{"formula": "3C-SiC", "sg": "F-43m", "case": "Re on C's site", "xc": "HSE06 hybrid DFT", "d_NN(Re–Si) at q = 0 [Å]": 2.19, "magnitude of the Re displacement from its lattice site for defect charge 0 [Å]": 1.03}